First-principles data

[SCAN0] Ag2Ga2Se3Te in C2: computed VBM–CBM gap = 2.10 eV
[GW (G0W0@HSE06)] In2Ca2I3Cl3 in Cm: computed VBM–CBM gap = 4.66 eV
[DFT (PBEsol)] In7N3As3Sb in Imm2, -0.8% uniaxial strain along [001]: computed VBM–CBM gap = 0.00 eV
[HSE03] PSeCl in P3m1: computed VBM–CBM gap = 1.35 eV